Computed values

We ran r2SCAN+rVV10 on Mo₂C(010)/V₃Si(110) and found that its work of separation is 6.05 J/m², its shortest distance across is 1.95 Å and its contact potential is 0.483 eV.

We ran r2SCAN+rVV10 on NiAs(101̄0)/bcc W(110) and found that its work of separation is 3.35 J/m², its shortest distance across is 2.49 Å and its contact potential is 0.118 eV.

We ran r2SCAN+rVV10 with HSE06 band edges on a bilayer with InOBr on top of HfSe₂ and found that its electron barrier from the lower sheet into the upper is 0.460 eV.

We ran HSE06 on B8 BeSe and found that its complexity factor of the holes in HSE06 is 4.3, its hole mass in HSE06, in the lightest direction is 0.16 mₑ, its hole mass in HSE06, in the heaviest direction is 2.68 mₑ, its least vertical distance from the holes' band to the next, near its edge, in HSE06 is 0.35 eV, its assured complexity factor of the holes in HSE06 is 4.3 and its assured density-of-states mass of the holes in HSE06 is 1.14 mₑ.

When Pbam Pb3O4(110) on I-42d CaGeN2(110) is calculated with r2SCAN+rVV10 with HSE06 band edges, the valence offset (film less substrate) is -0.143 eV and the conduction offset (film less substrate) is -2.41 eV.

We ran r2SCAN+rVV10 on Pt(100)/AlGaN₂(010) [wurtzite (10-10)] and found that its shortest distance across is 2.06 Å and its interface dipole is 0.753 eV.

We ran r2SCAN+rVV10 with HSE06 band edges on the Ag₃Sn(100)/CaSnF₆(011̄2) interface (remark: this method failed a lab check: a barrier's change between two metals on one substrate) and found that its electron barrier is 1.09 eV and its hole barrier is 6.88 eV.

We ran r2SCAN+rVV10 on β-W(100)/ScS(100) and found that its work of separation is 3.31 J/m², its shortest distance across is 2.45 Å and its contact potential is 2.13 eV.

We ran r2SCAN+rVV10 on LaCu₂(0001)/Li₂O(111) (remark: this method failed a lab check: work of separation) and found that its work of separation is 0.689 J/m².

When the SrO(100)/Gd₂O₃(110) interface is calculated with r2SCAN+rVV10 with HSE06 band edges (remark: 4f levels left out), the valence offset (film less substrate) is 0.318 eV and the conduction offset (film less substrate) is -0.299 eV.

We ran r2SCAN+rVV10 with HSE06 band edges on the Ag(100)/SrSe(100) interface (remark: this method failed a lab check: a barrier's change between two metals on one substrate) and found that its electron barrier is 0.953 eV and its hole barrier is 1.99 eV.

When wurtzite-type BeO(101̄0) with a Rh(111) overlayer is calculated with r2SCAN+rVV10 with HSE06 band edges, the electron barrier is 5.73 eV.

When Ta₃Al₂C(100)/Bi₂Ir₂O₇(100) is calculated with r2SCAN+rVV10, the work of separation is 5.50 J/m², the shortest distance across is 1.76 Å and the contact potential is -0.265 eV.

When CuAl₂(101)/AlInP₂(100) [zincblende (110)] is calculated with r2SCAN+rVV10 (remark: this method failed a lab check: work of separation), the work of separation is 1.40 J/m².

We ran r2SCAN+rVV10 on cubic GaN(110)/SrHfO₃(001) and found that its work of separation is 2.47 J/m², its shortest distance across is 1.85 Å and its interface dipole is 0.974 eV.

We ran r2SCAN+rVV10 on AlP(110)/BaZrO₃(100) and found that its work of separation is 0.904 J/m², its shortest distance across is 1.76 Å and its interface dipole is 1.48 eV.